VASP (PBE) gives Sn in Si(001) (strain +3%, Δμ_Sb = −0.34 eV) a surface energy of 0.613 J/m², a clearing potential of -0.994 eV, a distance to a phase boundary of 0.55 eV and a segregation energy of -0.331 eV.